Computed values

Q: What does r2SCAN+rVV10+SOC give for W substituting for Bi (next to 3 S) in Bi3Te2S (P-3m1) (16.7% W) (remark: doubtful: the moment doesn't fit the electron count, so bands are partly filled on this k-mesh)?
A: The total spin moment per cell is 2.83 μ_B, the largest local magnetic moment (spin contribution) is 2.183 μ_B and the maximum absolute site-resolved orbital moment m_orb is 0.173 μ_B.

Task: estimate the PBEsol+D3 result for the (1 1 0) surface plane of LiSb3O4Cl2 (Amm2) (7.5 Å film).
Answer: E_vac − E_VBM 6.0 eV

Q: What does AM05 give for ZnCdGe2P2As2 (C2)?
A: The harmonic mean of the directional hole effective masses is 0.107 m0.

Task: estimate the r2SCAN+SOC result for the (11-20) surface of BaIr (P63/mmc) (7.9 Å film) (remark: doubtful: it includes the strain energy of another functional's geometry).
Answer: surface energy per unit area 0.9 J/m^2

Q: What does r2SCAN+rVV10 give for Se substituting for Br in BeBr2 (Ibam) (5% Se)?
A: The calculated widest DOS gap near the Fermi level E_F is 4.097 eV and the calculated gap between the highest occupied and lowest unoccupied levels is 1.427 eV.

Task: estimate the HSEsol result for a two-dimensional crystal of NpSeO5.
Answer: calculated gap between the highest occupied and lowest unoccupied levels 3.345 eV and largest local magnetic moment (spin contribution) 1.103 μ_B

Q: What does r²SCAN give for the (1 1 0) surface plane of Sn3Se4 (C2/m) (3.8 Å film)?
A: The calculated bandgap energy is 0.6 eV.

Task: estimate the LDA result for MnB4 (Pnnm) (remark: doubtful: it includes the strain energy of another functional's geometry).
Answer: formation energy -0.3 eV atom⁻¹

Task: estimate the r²SCAN result for a neutral Li interstitial in Ca3CuRhO6 (C2/c) (44-atom cell, from the pure elements) (remark: doubtful: it includes the strain energy of another functional's geometry).
Answer: energy of formation -2.0 eV

Task: estimate the N12 result for neutral Va_Sb in YZnSbO (P4/nmm) (32-atom cell, from the pure elements) (remark: doubtful: it includes the strain energy of another functional's geometry).
Answer: energy of formation 1.6 eV

Task: estimate the r2SCAN+D3(BJ) result for a two-dimensional crystal of BiTe2 (C2/m) (2 layers).
Answer: harmonic mean of the directional hole effective masses 0.192 m0

Task: estimate the GGA-PBEsol result for the (100) surface of ZrMnPt2 (I-4m2) (7.8 Å film).
Answer: N(E) within ~0.2 eV of E_F 0.882 states/eV per atom, spin polarization near E_F -19.62 % and largest local magnetic moment (spin contribution) 3.892 μ_B

Task: estimate the HSE03 result for the (1 1 0) surface plane of Ti2VFe (P4/mmm) (8.3 Å film) (remark: doubtful: it includes the strain energy of another functional's geometry).
Answer: surface energy per unit area 2.4 J/m^2

Task: estimate the HISS result for Rb2CoSe2 (Ibam) (remark: not the ground state).
Answer: calculated widest DOS gap near the Fermi level E_F 3.234 eV, calculated gap between the highest occupied and lowest unoccupied levels 3.234 eV and largest local magnetic moment (spin contribution) 2.645 μ_B

Q: What does PET-OMAD-S (machine-learned potential) give for Sn2GeSi (Pm)?
A: The elastic-constant Debye temperature T_D is 241.7 K.

Task: estimate the SevenNet-l3i5+D3(BJ) (machine-learned potential) result for KC2N5H4O6 (P1) (remark: doubtful: it relaxed to a cell whose proportions differ from the given one's by over 8%).
Answer: mean atomic volume 12 Å³ per atom

Q: What does r²SCAN give for the (1 0 0) surface plane of Ca2BeN2 (I4/mmm) (7.0 Å film)?
A: The mean nearest-neighbour distance is 1.815 angstrom, the film thickness (nucleus to nucleus) is 5.394 angstrom and the closest atom–atom distance is 1.520 angstrom.

Q: What does GGA-PBEsol give for neutral Va_O (2-fold site) in ScNiAlO4 (Imma) (28-atom cell) (remark: not the ground state)?
A: The total spin moment per cell is 6.031 μ_B and the largest local magnetic moment (spin contribution) is 1.494 μ_B.

Q: What does HSE06 give for a (100)-oriented film of Rh4Ni5 (about 8 Å thick ({110} on the underlying cubic axes), with Co for the outermost Ni)?
A: The magnetic moment per atom is 1.2 μB/atom.

Task: estimate the HSEsol+SOC result for CaPt3P (I4mm).
Answer: calculated bandgap energy 0.0 eV
As measured, CaPt3P (antiperovskite-based tetragonal, P4/nmm) has a band gap of 0 eV (a metal, no gap).

Q: What does SevenNet-0 (machine-learned potential) give for PuOI (P4/nmm) (remark: doubtful: it includes the strain energy of another functional's geometry)?
A: The formation energy is -2.4 eV atom⁻¹.

Q: What does PET-OMat-S (machine-learned potential) give for NbVCrCo (I4/mmm)?
A: The mean atomic volume is 13 Å³ per atom.

Q: What does r²SCAN give for Cl_Te in Cu2AlTeSe2 (Cm) (1 in 6)?
A: The substitution energy is -1.2 eV.

Task: estimate the r²SCAN result for the (010) surface of Li2BrI (Cm) (4.3 Å film).
Answer: calculated bandgap energy 5.5 eV

Q: What does r2SCAN+D3(BJ) give for a two-dimensional crystal of Ag2RuBr6 (R-3) (1 layer)?
A: The largest local magnetic moment (spin contribution) is 1.204 μ_B.

Task: estimate the PET-OMat-S (machine-learned potential) result for Si_Ru in Ru2Al3 (I4/mmm) (1 in 10).
Answer: substitution energy 1.9 eV

Task: estimate the GGA-PBEsol result for Cs2PbCl2Br2 (I4/mmm).
Answer: mean atomic volume 40 Å³ per atom

Q: What does SOGGA give for the (11-20) surface plane of NaCd4As3 (R-3m) (4.4 Å film) (remark: doubtful: it includes the strain energy of another functional's geometry)?
A: The surface energy per unit area is 0.5 J/m^2.

Task: estimate the HSE06 result for Be2Si2PSbAs2 (P1).
Answer: calculated bandgap energy 0.9 eV

Task: estimate the HSE06 result for the (1 0 0) surface plane of LaPdSn2 (Cmcm) (9.0 Å film).
Answer: calculated bandgap energy 0.0 eV

Task: estimate the r2SCAN+D3(BJ) result for a sheet of WMo2ReS8 (Cm) (1 layer).
Answer: work function φ 4.2 eV

Q: What does r²SCAN give for neutral Al_i in In4GaAl3N8 (Pm) (32-atom cell)?
A: The largest atomic shift in the host crystal is 2.665 angstrom.